According to r2SCAN+rVV10, a rearranged form of hydroxylated tetragonal SrTiO3(001), SrO-ended, with OH that bridge two Sr and lattice OH, after adsorbing 5.0 HCl per nm² (1.21 nm² cell) (remark: a rebuilt layer, which a real surface needn't reach) has an initial mean Bader charge of surface O later bonded to 1 added H of -1.33 e, a mean QTAIM (Bader) atomic charge of surface O in the modified surface, 1 added H attached of -1.29 e, a mean length of the intact back bonds to Sr, Ti before the modification (surface O bonded to 1 H of the added atoms) of 2.344 Å and a mean length of the intact back bonds to Sr, Ti after the modification (surface O bonded to 1 H of the added atoms) of 2.481 Å.
According to r2SCAN+rVV10, OH/H-terminated GaN(10-10) (OH on every top Ga, H on every top N) with 4.1 HCl nm⁻² adsorbed (cell area 0.99 nm²) (remark: a rebuilt layer, which a real surface needn't reach) has a ⟨q_Bader⟩ before modification, lifted surface Ga bonded to 3 added Cl of 1.75 e and a mean net Bader charge after modification, lifted surface Ga atoms bonded to 3 added Cl atoms of 1.74 e.
At the r2SCAN+rVV10 level, α-quartz SiO2(0001), first with 9.7 F per nm², then with 5.6 HF per nm² adsorbed on top (cell area 1.44 nm²) (remark: a rebuilt layer, which a real surface needn't reach) shows an initial mean Bader charge of surface Si later bonded to 1 added F of 3.37 e, a mean QTAIM (Bader) atomic charge of surface Si in the modified surface, 1 added F attached of 3.38 e, an average initial length of the Si–O back bonds left unbroken by the modification, for surface Si atoms that bond to 1 added F of 1.610 angstrom and a mean d(Si–O) of intact back bonds, post-modification, surface Si with 1 added F of 1.603 angstrom.
According to r2SCAN+rVV10, initially bare GaAs(110), after adsorbing 11.8 Cl per nm² (1.35 nm² cell) (remark: a rebuilt layer, which a real surface needn't reach) has a ⟨q_Bader⟩ before modification, lifted surface Ga bonded to 3 added Cl of 0.68 e, a mean net Bader charge after modification, lifted surface Ga atoms bonded to 3 added Cl atoms of 1.37 e, an average length on the unmodified surface of the back bonds to As that stay intact, for surface Ga later lifted and bonded to 3 added Cl of 2.417 angstrom and a ⟨d(Ga–As)⟩ after modification (unbroken back bonds, lifted surface Ga bound to 3 added Cl) of 2.406 angstrom.
According to r2SCAN+rVV10, Br-substituted H/4H-SiC(000-1) (one H atop each outermost C, 12.2 H per nm² replaced) (cell area 0.98 nm²) (remark: a rebuilt layer, which a real surface needn't reach; on the hexagonally stacked one of this polytype's two terraces) has an initial mean Bader charge of surface Si later bonded to 1 added Br of 2.91 e, a mean QTAIM (Bader) atomic charge of surface Si in the modified surface, 1 added Br attached of 2.85 e, an average initial length of the Si–C back bonds left unbroken by the modification, for surface Si atoms that bond to 1 added Br of 1.873 angstrom and a mean d(Si–C) of intact back bonds, post-modification, surface Si with 1 added Br of 1.886 angstrom.
At the r2SCAN+rVV10 level, F-covered Pd(111) at a coverage of 11.4 F atoms/nm², starting from the clean surface (cell area 0.79 nm²) (remark: a rebuilt layer, which a real surface needn't reach; its electronic state is in doubt; r2SCAN+rVV10's magnetism here may be an artefact) shows an initial mean Bader charge of surface Pd later bonded to 2 added F of -0.04 e, a mean QTAIM (Bader) atomic charge of surface Pd in the modified surface, 2 added F attached of 0.37 e, an initial mean bond distance to back-bonded Pd neighbours, intact bonds, for surface Pd that takes up 2 added F of 2.754 angstrom and a ⟨d(Pd–Pd)⟩ of the intact back bonds after modification for surface Pd bonded to 2 of the added F atoms of 2.793 angstrom.
At the r2SCAN+rVV10 level, Cl-covered Au(100) at a coverage of 5.9 Cl atoms/nm², starting from the clean surface (cell area 1.34 nm²) shows an initial mean Bader charge of surface Au later bonded to 1 added Cl of -0.05 e, a mean QTAIM (Bader) atomic charge of surface Au in the modified surface, 1 added Cl attached of 0.16 e, an initial mean bond distance to back-bonded Au neighbours, intact bonds, for surface Au that takes up 1 added Cl of 2.891 angstrom and a ⟨d(Au–Au)⟩ of the intact back bonds after modification for surface Au bonded to 1 of the added Cl atoms of 2.895 angstrom.
At the r2SCAN+rVV10 level, the surface formed by adsorbing HCl on bare Cu2O(111) at an areal density of 2.4 nm⁻² (cell area 1.24 nm²) (remark: a rebuilt layer, which a real surface needn't reach) shows a ⟨q_Bader⟩ before modification, lifted surface Cu bonded to 1 added Cl of 0.65 e and a mean net Bader charge after modification, lifted surface Cu atoms bonded to 1 added Cl atoms of 0.53 e.
At the r2SCAN+rVV10 level, initially bare cubic TaN(100), after adsorbing 10.4 H per nm² (0.77 nm² cell) (remark: a rebuilt layer, which a real surface needn't reach; the slab may be too thin; the starting surface has a lower form) shows an initial mean Bader charge of surface Ta later bonded to 2 added H of 1.90 e, a mean QTAIM (Bader) atomic charge of surface Ta in the modified surface, 2 added H attached of 1.80 e, an average initial length of the Ta–N back bonds left unbroken by the modification, for surface Ta atoms that bond to 2 added H of 2.182 angstrom and a mean d(Ta–N) of intact back bonds, post-modification, surface Ta with 2 added H of 2.207 angstrom.
At the r2SCAN+rVV10 level, I adsorbed on clean Si(100)-p(2×2) with tilted dimers, 8.5 atoms/nm² (cell area 1.18 nm²) (remark: a rebuilt layer, which a real surface needn't reach) shows an initial mean Bader charge of surface Si later bonded to 1 added I of -0.01 e, a mean QTAIM (Bader) atomic charge of surface Si in the modified surface, 1 added I attached of 0.35 e, an initial mean bond distance to back-bonded Si neighbours, intact bonds, for surface Si that takes up 1 added I of 2.359 angstrom and a ⟨d(Si–Si)⟩ of the intact back bonds after modification for surface Si bonded to 1 of the added I atoms of 2.378 angstrom.
At the r2SCAN+rVV10 level, initially bare TiN(100), after adsorbing 11.2 I per nm² (0.71 nm² cell) (remark: a rebuilt layer, which a real surface needn't reach) shows a ⟨q_Bader⟩ before modification, lifted surface Ti bonded to 6 added I of 1.84 e and a mean net Bader charge after modification, lifted surface Ti atoms bonded to 6 added I atoms of 1.69 e.
At the r2SCAN+rVV10 level, F-covered W(100) at a coverage of 2.5 F atoms/nm², starting from the clean surface (cell area 0.80 nm²) (remark: r2SCAN+rVV10's magnetism here may be an artefact) shows an initial mean Bader charge of surface W later bonded to 1 added F of -0.11 e, a mean QTAIM (Bader) atomic charge of surface W in the modified surface, 1 added F attached of 0.52 e, an initial mean bond distance to back-bonded W neighbours, intact bonds, for surface W that takes up 1 added F of 2.730 angstrom and a ⟨d(W–W)⟩ of the intact back bonds after modification for surface W bonded to 1 of the added F atoms of 2.784 angstrom.